Calculated properties

alpha-aluminum oxide (space group R-3c, rhombohedral), magnesium–fluorine defect pair (Mg_{Al}–F_{O}), in its lowest form at each charge | hybrid DFT (HSE06) (remark: the supercell may bias an open shell's anisotropy; not checked against measurements) | lowest principal value of the elastic dipole (positive if it expands the crystal) (charge +1, Fermi level at the valence band top) 5.3 eV | middle principal value of the elastic dipole (positive if it expands the crystal) (charge +1, Fermi level at the valence band top) 9.4 eV | highest principal value of the elastic dipole (positive if it expands the crystal) (charge +1, Fermi level at the valence band top) 13.8 eV
aqueous conversion of [Al(C4H4O6)(H2O)4]⁺ (octahedral, singlet, ligand bound by 1 alcohol O and 1 carboxyl O, protonated at alcohol O and carboxyl O) to [Al(C4H4O6)(H2O)3]⁺ (octahedral, singlet, ligand bound by 1 alcohol OH and 2 carboxyl O, protonated at alcohol O and coordinated alcohol O), balanced by liquid water; ligand, in any protonation state: L-tartrate | LC-ωPBE-D3(BJ)/SMD//B3LYP-D4 with no outer waters (remark: not checked against measurements) | standard Gibbs energy change at 25 °C 2.5 kJ/mol
ferroelectric orthorhombic hafnia, substitutional nitrogen impurity at the oxygen site (N_{O}), on the 4a site with 3 Hf + 1 O neighbours at a mean 2.21 Å | DD-RSH-CAM (remark: this method missed its lab check on levels) | emission width at 300 K (electron capture at charge 0) 0.69 eV
ZnInGaO4 (space group R3m), vacancy on O's site, ordered model, (1 Zn + 3 In)-coordinated O site, charge +2, no free-carrier scattering, 1e20 defects/cm³, averaged over directions | PBEsol (partly with r2SCAN force constants) + T-matrix and Boltzmann transport (remark: the same calculation in r2SCAN missed its lab check on dopants that give free carriers; the defect's scattering is probably a little low; the real, disordered material conducts heat much less well; a lower structure may have been missed; this charge state may not be the stable one) | lattice thermal conductivity at 200 K 30.0 W/(m K) | lattice thermal conductivity at 400 K 13.8 W/(m K) | lattice thermal conductivity at 600 K 9.01 W/(m K)
[TaCl₅(H₂O)] in water, octahedral, singlet | B3LYP-D4/C-PCM with no outer waters | O-H bond length of the most positive H 0.974 Å | zero-point energy 79.9 kJ/mol | coordination number of Ta 6
GeClBr₂⁺ + Br + 2e⁻ channel in electron ionization of gaseous GeClBr₃ | ωB97M-V//ωB97X-D3(BJ) (remark: not checked against measurements) | thermochemical threshold energy at 0 K 11.25 eV
graphite(0001), one impact of a neutral 5 eV Ar atom, incident at 45° from the normal, on a line that passes 1.47 Å from C at the top and 0.92 Å from C at the top, slab at 0 K, depths below the host's highest atom, negative above it | r2SCAN molecular dynamics (remark: one trajectory, not a mean) | distance from the projectile to its nearest atom (at 1.3 fs) 3.51 Å | distance from the projectile to its nearest atom (at 15.6 fs) 3.06 Å | distance from the projectile to its nearest atom (at 28.6 fs) 2.73 Å | distance from the projectile to its nearest atom (at 44.2 fs) 2.39 Å | distance from the projectile to its nearest atom (at 49.4 fs) 2.35 Å | distance from the projectile to its nearest atom (at 62.4 fs) 2.50 Å
amorphous Ga2O3, O atom (bonded to 3 Ga; 3.05 Å from the defect) at an O vacancy holding two H (charge +2; as one H on metal and a hydroxyl; the missing O was bonded to 4 Ga; nearest metals Ga at 1.8 Å, Ga at 2.1 Å, Ga at 2.2 Å, Ga at 2.4 Å and Ga at 3.3 Å) | DFT (r2SCAN) (remark: not checked against measurements; a learned potential made the glass; without the cell's charged background, about 0.2 eV higher per unit of positive charge; with the core hole its sign may differ) | initial-state O 1s binding-energy shift (relative to its element's mean in the defect-free film) 0.36 eV | initial-state O 1s binding-energy shift (relative to the same atom without the defect) 0.30 eV
CH₃CH₂C(O)CCHC + O → CH₃CHC(O)CCHC + OH reaction with all species adsorbed on Mo(110) | rev-vdW-DF2 | C-H distance in the transition state (breaking bond) 1.55 Å | H-O distance in the transition state (forming bond) 1.14 Å | magnitude of the transition state's imaginary frequency (rigid slab) 953 cm-1 | net Bader charge on the adsorbate in the transition state -2.74 e | zero-point correction to the forward barrier -0.12 eV
zinc-blende GaAs (space group F-43m), B on Ga's site next to interstitial H, in its lowest form at each charge | DD-r2SCAN | relaxation volume (charge +1, Fermi level at the valence band top) -8.4 Å³ | relaxation volume (charge +1, Fermi level at the conduction band bottom) 9.8 Å³ | slope of the formation energy with tensile biaxial strain in the (001) plane (charge +1, Fermi level at the valence band top, minimum over orientations) 23 meV/% | slope of the formation energy with tensile biaxial strain in the (001) plane (charge +1, Fermi level at the valence band top, maximum over orientations) 56 meV/% | slope of the formation energy with tensile strain under uniaxial stress along [110] (charge +1, Fermi level at the valence band top, minimum over orientations) -12 meV/% | slope of the formation energy with tensile strain under uniaxial stress along [110] (charge +1, Fermi level at the valence band top, maximum over orientations) 37 meV/%
Al(C₂H₅)₃* → Al(C₂H₅)₂* + C₂H₅* on the Al/Sc-terminated Al₃Sc(111) surface with 16.4 preadsorbed Al atoms/nm², 1.16 nm² cell | rev-vdW-DF2 (remark: this method missed its lab check on clean surfaces' barriers) | energy of the transition state relative to the gas-phase reactant -1.20 eV | energy of the transition state less that on the clean surface, both relative to the gas 0.05 eV
gaseous SiF(NH3), name: amminefluorosilicon | B2GP-PLYP-D3(BJ)//ωB97X-D3(BJ) (remark: not checked against measurements) | vertical ionization energy 6.04 eV | adiabatic ionization energy 5.91 eV | adiabatic electron affinity (the anion is in loosely held pieces) 0.25 eV | anion vertical detachment energy (the anion is in loosely held pieces) 1.11 eV
Mg and W co-doped wurtzite GaN (6.25% and 2.08% of cation sites, respectively), stress-free, one quasi-random Ga44Mg3WN48 cell | hybrid DFT (HSE06) (remark: this method missed its lab check) | computed band gap (counting any defect levels) 2.72 eV
Hf(OiPr)4 adsorbed on hydroxylated anatase TiO2(001), with 4.7 terminal OH per nm², coverage 0.39 per nm², intact | r2SCAN+rVV10 (remark: distant slab atoms move, so it may depend on the cell's size; the real surface's reconstruction is left out) | deformation energy of the surface 4.21 eV | deformation energy of the adsorbate 3.48 eV | interaction energy of the deformed adsorbate and surface -10.63 eV | nonlocal dispersion term of the adsorption energy -1.41 eV
zincblende AlN with 8.33% Y cation substitution, stress-free, one quasi-random Al44Y4N48 cell | HSE06 on r2SCAN+rVV10 geometries (remark: not checked against measurements) | energy relative to the wurtzite phase 95.5 meV per formula unit
isolated system of one neutral cobalt atom and one neutral lanthanum atom, lowest electronic state found, relative to the separate atoms | scalar-relativistic r2SCAN (remark: not checked against measurements; r2SCAN's free Co atom has a configuration that isn't the lowest in CCSD(T); r2SCAN's free La atom has a configuration that isn't the lowest in CCSD(T)) | interaction energy (1.6 Å apart) 0.622 eV | interaction energy (1.8 Å apart) -3.169 eV | interaction energy (2 Å apart) -3.766 eV
a-SiO₂ with a surface OH coverage of 4.1 per nm², reaction Ru(PhEt)(Et-chd) → Ru(PhEt)* + Et-chd (Ru(PhEt)(Et-chd) = (1-ethyl-1,4-cyclohexadiene)(ethylbenzene)ruthenium) at a full inhibitor layer of trimethoxy(propyl)silane (bound by Si(nPr)(OMe)3 + H* → SiC5H13O2* + CH4O; 2.8 per nm²), 1.45 nm² cell, gas at 10 Pa | transition-state theory on HSE06-D3(BJ)//r2SCAN+rVV10 (remark: not checked against measurements; crowded by its periodic images; from a constrained structure, not a true saddle; one patch of a glass that a learned potential made; the final products' energy is unknown; the slab has a lower form; with estimated vibrations) | log10 of the net rate per site in s⁻¹, ignoring competing reactions (150 °C) -67.5 | log10 of the net rate per site in s⁻¹, ignoring competing reactions (250 °C) -55.0 | log10 of the net rate per site in s⁻¹, ignoring competing reactions (350 °C) -46.5
LiF(100) surface, reaction Li(acac)* → Li vacancy + Li(acac)(g) at a top Li atom (originally bonded to 5 F), 1.18 nm² cell | rev-vdW-DF2//r2SCAN+rVV10 (remark: not checked against measurements) | desorption energy of the etch product 2.11 eV
cation-terminated In₀.₅Ga₀.₅As(001)/Al₂O₃ heterostructure, O atom (bonded to 4 Al at 1.81 to 1.99 Å; 3.9 Å from the defect's centre; 3.2 Å into the amorphous Al2O3 from the interface) at an O vacancy (charge +2; 5.8 Å into the amorphous Al2O3 from the interface) in a stack | r2SCAN ΔSCF on HSE06 geometries (remark: atoms' shifts narrowly missed their lab check; one small model of the interface; the alloy is an ordered stand-in; atoms move off their sites) | core-level O 1s binding-energy shift (relative to the mean line inside the amorphous Al2O3 without the defect) 0.76 eV
rock-salt magnesium oxide, substitutional sodium impurity at the magnesium site (Na_{Mg}), in the growth that favours it most, with chemical potentials relative to the elements of -1.48 eV for Na and -4.85 eV for Mg | r2SCAN with HSE06 band edges + a polaron self-interaction correction (remark: not checked against measurements) | formation energy with Fermi level at valence band top (charge 0) 1.44 eV
one Ne atom on pristine 2D SiO₂ (freestanding hexagonal bilayer) | r2SCAN+rVV10 (remark: r2SCAN+rVV10 missed its lab check on the few such cases measured) | energy relative to the free gas (at the transition state for passing through) 0.107 eV | adsorption energy (in its physisorption well, negative if bound) -0.086 eV | energy relative to the free gas (in its well within the opening) -0.178 eV | barrier to pass through the sheet from its physisorption well 0.194 eV | barrier from its well within the opening to the highest point of its way through 0.285 eV
β-silicon nitride, carbon–carbon defect pair (C_{Si}–C_{Si}), charge -2, Cs symmetry, local vibrational mode: the highest of 3 found about its light atoms, shared by the defect's C and C | RPBE at r2SCAN's lattice (remark: further local modes may be missing) | harmonic wavenumber (84-site cell, one k-point) 1220 cm-1
aqueous [Ni(OH)3(H2O)3], octahedral, doublet | B3LYP-D4/C-PCM with no outer waters | highest harmonic wavenumber 3825 cm-1
bare (0001) face of ruthenium, reaction EtSH → SEt* + H* (by S-H scission; EtSH = ethanethiol), 1.01 nm² cell | optB88-vdW//r2SCAN+rVV10 (remark: not checked against measurements) | reaction energy (from the separated reactants to the adsorbed products) -2.85 eV
Si(100)-(2×1):H with one H per dimer atom, MoOF4 adsorbed, 1.18 nm² cell | rev-vdW-DF2//r2SCAN+rVV10 (remark: not checked against measurements; an electron probably moves on adsorption) | molecular adsorption energy (negative if bound) -0.40 eV
gas-phase dissociative electron attachment e⁻ + Hf(NMe2)2 → Hf(NMe2) + NMe2⁻ | r2SCAN-D4//ωB97X-D3(BJ) (remark: not checked against measurements) | thermochemical threshold energy at 0 K 3.29 eV
4H-SiC (space group P63mc), P on C's site next to a vacancy of Si, on the hexagonal site of Si and the quasi-cubic site of C, net spin 0 μB at charge -1 and 1 μB at charge -2, in a metastable form at charge -2 | hybrid DFT (HSE06) (remark: the same atoms are lower as another defect; such values missed their lab check) | emission width at 0 K (hole capture at charge -2) 0.35 eV
Rh₂Ge (rhodium germanide) (space group Pnma, orthorhombic), r2SCAN structure, axes b < a < c | DFT-PBEsol | ballistic conductance per area (across the (001) plane) 0.554 ×10¹⁵ S/m² | ballistic conductance per area (across the (100) plane) 0.518 ×10¹⁵ S/m² | ballistic conductance per area (across the (010) plane) 0.484 ×10¹⁵ S/m² | ballistic conductance per area (across the (110) plane) 0.496 ×10¹⁵ S/m² | ballistic conductance per area (across the (101) plane) 0.543 ×10¹⁵ S/m² | ballistic conductance per area (across the (011) plane) 0.524 ×10¹⁵ S/m²
copper (space group Fm-3m, cubic), (111) cleavage with Li replacing Cu atoms at the fracture plane, 4.52 Li per nm² or 1 per 4 primitive cells of the plane, neutral cell, cut between atomic planes 2.06 Å apart | r2SCAN+rVV10 on r2SCAN geometries (remark: not checked against measurements) | relaxed work of separation (both faces together) 3.36 J/m²
charge-compensated Ba-doped tetragonal HfO₂ (P42/nmc) with Ba on 3.12% of cation sites and vacancies on 1.56% of O sites, clamped to the polar phase's (111) plane at -1% biaxial strain, in its own lowest orientation, one quasi-random Hf31BaO63 cell | r2SCAN+rVV10 (remark: the tetragonal cell is distorted, and is tetragonal only on average) | mean Born effective charge of Ba 2.79 e | mean Born effective charge of Hf 5.25 e | mean Born effective charge of O -2.63 e
wurtzite AlN with Gd on 8.33% of the cation sites, stress-free, one quasi-random Al44Gd4N48 cell, uniform polarization reversal through the layered hexagonal structure | DFT (LDA) (remark: not checked against measurements) | switching barrier 193.1 meV per formula unit | energy of the reversed state relative to the start, with the dopants left in place 0.6 meV per formula unit
gaseous Al(C2H5)2(SiH3) | ωB97X-D3(BJ) | dipole moment 1.45 D